DFT results

Q: What does SevenNet-l3i5 (machine-learned potential) give for MoNi9As2 (P4/mmm) (+2.4% biaxial strain in the (110) plane)?
A: The total energy per atom referenced to zero strain is 10.61 meV per atom and the mean biaxial stress (tension positive) is 5.981 GPa.

Task: estimate the SevenNet-0 (machine-learned potential) result for wolframite-type NiMoO4 (uniaxial [010] strain of -0.8%).
Answer: total energy per atom referenced to zero strain 0.282 meV per atom and longitudinal stress in uniaxial tension (+) or compression (−) -0.963 GPa

Q: What does Stillinger-Weber (force field) give for rhombohedral ordered Cd0.8Hg0.2Se0.4Te0.6 (R3m, #160) (uniaxial [11-20] strain of +3.6%)?
A: The total energy per atom referenced to zero strain is 7.184 meV per atom and the longitudinal stress in uniaxial tension (+) or compression (−) is 2.032 GPa.

Task: estimate the PET-OMAD-S (machine-learned potential) result for trigonal Al3B3Sb4As2 (P3m1, #156) (-2.4% equibiaxial strain in (0001), other strain components zero).
Answer: total energy per atom referenced to zero strain 12.58 meV per atom and mean biaxial stress (tension positive) -4.030 GPa

Task: estimate the PET-OMAD-S (machine-learned potential) result for Hf4CN3 (C2/c) (+4.5% shear strain between [010] and [100]).
Answer: total energy per atom referenced to zero strain 12.13 meV per atom and shearing stress 7.313 GPa

Q: What does MACE-MPA-0 (machine-learned potential) give for hexagonal LuAgSi (P-62m, #189) (applied [1-100]–[11-20] shear of +3.38%)?
A: The total energy per atom referenced to zero strain is 3.840 meV per atom and the shearing stress is 1.903 GPa.

Task: estimate the DFT-r2SCAN result for tetragonal Sr3Ru2O7 (I4/mmm, #139) (+2% equibiaxial strain in (110), other strain components zero) (remark: doubtful).
Answer: total energy per atom referenced to zero strain 11.11 meV per atom

Task: estimate the DFT-PBEsol result for tetragonal ScAg2O4 (I41/a, #88) (+2% equibiaxial strain in (001), other strain components zero).
Answer: total energy per atom referenced to zero strain 9.265 meV per atom and mean biaxial stress (tension positive) 6.676 GPa

Task: estimate the SevenNet-0+D3(BJ) (machine-learned potential) result for cubic Pb2AlNbO6 (Fm-3m, #225) (uniaxial [110] strain of -1.2%).
Answer: total energy per atom referenced to zero strain 1.207 meV per atom and longitudinal stress in uniaxial tension (+) or compression (−) -2.633 GPa

Task: estimate the DFT-PBEsol result for trigonal Zn5HgSe3Te3 (P3m1, #156) (applied [11-20]–[1-100] shear of +6.75%).
Answer: total energy per atom referenced to zero strain 8.076 meV per atom and shearing stress 1.461 GPa

Task: estimate the vdW-DF2 result for KNbO3 (P4mm) (+5.4% shear strain between [110] and [001]).
Answer: total energy per atom referenced to zero strain 7.218 meV per atom and shearing stress 3.723 GPa

Task: estimate the EAM (force field) result for monoclinic FeCo6Pt7 (C2/m, #12) (+3% biaxial strain parallel to (001)).
Answer: total energy per atom referenced to zero strain 18.32 meV per atom and mean biaxial stress (tension positive) 7.329 GPa